Simulation summary

M06-SX run on tetragonal Ta2CO (P4/mmm, tetragonal) (remark: doubtful: it includes the strain energy of another functional's geometry) finished: energy of mixing from TaC and TaO in the Fm-3m structure = -79.43 meV/atom